Within r²SCAN+D3(BJ), 2,5-dithiobiurea [P21/c, no. 14] (remark: doubtful) is found to have a hole mass (harmonic mean over directions) of 2.592 m_e.

Within DFT (r2SCAN), BIn3N8Y4 [P3m1, no. 156] is found to have a volume of 16.0 Å³ per atom.

SnWO5 [C2] (+1% uniaxial strain along [010]) was studied in DFT (r2SCAN), where its electron effective mass equals 1.32 electron masses.

Within TASK, Pb2ZnWO6 [Fm-3m] (remark: doubtful) is found to have a hole mass (harmonic mean over directions) of 0.744 m_e.

GaSSeTl [P63mc, no. 186] (uniaxially strained by +1.2% along [11-20]) was studied in HSE06+D3, where its calculated band gap equals 0.91 eV.

CuNaSe3Zr [Cmcm, no. 63] was studied in SevenNet-0 (machine-learned potential), where its shear modulus (Hill average) equals 11.19 GPa, its Young's modulus (Hill average) equals 30.16 GPa, its Poisson's ratio (Hill average) equals 0.348, its longitudinal speed of sound in a polycrystal equals 3.074 km/s, its transverse speed of sound in a polycrystal equals 1.484 km/s and its elastic Debye temperature equals 175.7 K.

Within optB88-vdW, Co2Ga2Ir2NiZn [P4mm, no. 99] is found to have a density of states within about 0.2 eV of the Fermi level of 0.581 states/eV per atom, a spin polarisation near the Fermi level of -37.10 % and a largest spin moment on one atom of 0.851 μB.

Cr2Cu2Pb2S5Te [Pm, no. 6] was studied in mBJ, where its magnetic moment equals 0.50 μB per atom.